{"formula": "cubic NbB6", "sg": "Pm-3m, #221", "case": "no spin", "xc": "PBE", "calculated density [g/cm3]": 3.96, "cohesive energy [eV/atom]": 5.94, "total DOS at the Fermi energy [per eV per atom]": 0.83}
{"formula": "rhombohedral Sr2Ni3F12", "sg": "R-3, #148", "xc": "r²SCAN+U", "calculated density [g/cm3]": 4.33, "energy relative to competing phases [meV per atom]": 18}
{"formula": "orthorhombic Fe3GaO6", "sg": "Ima2, #46", "xc": "r²SCAN+U", "calculated density [g/cm3]": 5.08, "energy relative to competing phases [meV per atom]": 66}
{"formula": "cubic CrSeI", "sg": "F-43m, #216", "xc": "PBE", "calculated density [g/cm3]": 5.08, "energy relative to competing phases [meV per atom]": 17, "cohesive energy [eV/atom]": 3.15}
{"formula": "monoclinic RbAu(IO3)4", "sg": "C2, #5", "xc": "PBE", "calculated density [g/cm3]": 4.89, "energy relative to competing phases [meV per atom]": -15, "cohesive energy [eV/atom]": 3.01}
{"formula": "rhombohedral LuAgMgTe3", "sg": "R3m, #160", "xc": "r2SCAN", "calculated density [g/cm3]": 5.99, "energy relative to competing phases [meV per atom]": 31, "cohesive energy [eV/atom]": 3.62}
{"formula": "tetragonal NaMnCrF6", "sg": "P-42_1m, #113", "xc": "r²SCAN+U", "calculated density [g/cm3]": 3.57, "measured": "NaMnCrF6 (P321): density 3.52 g/cm³ (single crystal)"}
{"formula": "tetragonal Ag2LaO4", "sg": "I4_1/a, #88", "xc": "PBE", "calculated density [g/cm3]": 7.02, "energy relative to competing phases [meV per atom]": 10, "cohesive energy [eV/atom]": 4.42, "total DOS at the Fermi energy [per eV per atom]": 0.56}
{"formula": "orthorhombic TiFeH", "sg": "Pmma, #51", "case": "no spin", "xc": "r2SCAN", "calculated density [g/cm3]": 6.27, "cohesive energy [eV/atom]": 4.08, "total DOS at the Fermi energy [per eV per atom]": 0.45}
{"formula": "cubic FeHfF6", "xc": "PBEsol", "calculated density [g/cm3]": 4.38, "total DOS at the Fermi energy [per eV per atom]": 0.87}
{"formula": "hexagonal BeC2O", "sg": "P-6m2, #187", "xc": "PBE", "calculated density [g/cm3]": 1.64, "energy relative to competing phases [meV per atom]": 143, "cohesive energy [eV/atom]": 6.87, "total DOS at the Fermi energy [per eV per atom]": 0.00}
{"formula": "orthorhombic SrCa2F6", "sg": "Immm, #71", "xc": "r²SCAN+rVV10", "calculated density [g/cm3]": 3.68, "energy relative to competing phases [meV per atom]": 13, "cohesive energy [eV/atom]": 5.56}
{"formula": "inverse spinel CoGa2O4", "sg": "Imma, #74", "xc": "r²SCAN+U+rVV10", "calculated density [g/cm3]": 6.11, "energy relative to competing phases [meV per atom]": 20}
{"formula": "Cu3PSeS3", "sg": "Pc", "xc": "r²SCAN+rVV10", "calculated density [g/cm3]": 4.66, "energy relative to competing phases [meV per atom]": 0, "cohesive energy [eV/atom]": 3.82}
{"formula": "orthorhombic Rb2CdO2", "sg": "Pbcn, #60", "xc": "r2SCAN", "calculated density [g/cm3]": 4.94, "energy relative to competing phases [meV per atom]": -23, "cohesive energy [eV/atom]": 2.90}
{"formula": "La2GeBr2", "sg": "P-3m1", "xc": "PBE", "calculated density [g/cm3]": 4.60, "cohesive energy [eV/atom]": 4.53}
{"formula": "orthorhombic CsLi2Cl3", "sg": "Pbcn, #60", "xc": "r²SCAN+rVV10", "calculated density [g/cm3]": 2.78, "energy relative to competing phases [meV per atom]": 1, "cohesive energy [eV/atom]": 3.52}
{"formula": "monoclinic Rb2SnBr5Cl", "sg": "Cm, #8", "xc": "vdW-DF3-opt2", "calculated density [g/cm3]": 4.15, "energy relative to competing phases [meV per atom]": 3}
{"formula": "rhombohedral CdCr8Ge3Se16", "sg": "R3m, #160", "xc": "r2SCAN", "calculated density [g/cm3]": 5.24, "energy relative to competing phases [meV per atom]": 50, "cohesive energy [eV/atom]": 3.56, "total DOS at the Fermi energy [per eV per atom]": 0.20}
{"formula": "CsCl-type LaIn", "sg": "Pm-3m", "xc": "PBE", "calculated density [g/cm3]": 6.77, "cohesive energy [eV/atom]": 3.79, "total DOS at the Fermi energy [per eV per atom]": 0.53}
{"formula": "tetragonal CsBaSb", "sg": "P4/nmm, #129", "xc": "r2SCAN", "calculated density [g/cm3]": 4.07, "cohesive energy [eV/atom]": 2.73}
{"formula": "orthorhombic NaCrTiO4", "sg": "Pmma, #51", "xc": "r2SCAN", "calculated density [g/cm3]": 3.72, "energy relative to competing phases [meV per atom]": 43, "cohesive energy [eV/atom]": 5.65}
{"formula": "monoclinic Li3InBr6", "sg": "C2/c, #15", "xc": "r²SCAN+rVV10", "calculated density [g/cm3]": 4.16, "energy relative to competing phases [meV per atom]": 3, "cohesive energy [eV/atom]": 3.08}
{"formula": "C3H3S2I", "sg": "Fmm2", "xc": "r²SCAN+D4", "calculated density [g/cm3]": 2.12, "energy relative to competing phases [meV per atom]": 179}
{"formula": "monoclinic Lu4O5S", "sg": "P2/m, #10", "xc": "r2SCAN", "calculated density [g/cm3]": 9.14, "cohesive energy [eV/atom]": 7.02}
{"formula": "Tl3Fe2Cl9", "sg": "P-3m1", "xc": "r²SCAN+U+rVV10", "calculated density [g/cm3]": 5.04}
{"formula": "rhombohedral Mg(OH)Cl", "sg": "R3m, #160", "xc": "rev-vdW-DF2", "calculated density [g/cm3]": 2.48, "energy relative to competing phases [meV per atom]": 20}
{"formula": "trigonal Li7Mn3N6", "sg": "P-31m, #162", "xc": "r2SCAN", "calculated density [g/cm3]": 3.81, "energy relative to competing phases [meV per atom]": 138, "cohesive energy [eV/atom]": 3.60, "total DOS at the Fermi energy [per eV per atom]": 0.24}
{"formula": "RbY2SbS5", "sg": "C2/m", "xc": "r²SCAN+rVV10", "calculated density [g/cm3]": 3.75, "cohesive energy [eV/atom]": 4.77}
{"formula": "orthorhombic CoFeF6", "sg": "Imma, #74", "xc": "r²SCAN+U", "calculated density [g/cm3]": 2.82, "energy relative to competing phases [meV per atom]": 33}
{"formula": "GdBO3", "sg": "P-1", "xc": "r2SCAN", "calculated density [g/cm3]": 5.90, "energy relative to competing phases [meV per atom]": 32, "cohesive energy [eV/atom]": 7.02}
{"formula": "orthorhombic LaMnCuGe2", "sg": "Cccm, #66", "xc": "r2SCAN", "calculated density [g/cm3]": 7.08, "energy relative to competing phases [meV per atom]": 24, "cohesive energy [eV/atom]": 4.37, "total DOS at the Fermi energy [per eV per atom]": 0.32}